Simulation summary

Task: estimate the DFT (PBEsol) result for CaSn2S3 (I4/mmm) (+0.5% uniaxial strain along [100]).
Answer: volume 23.5 Å³ per atom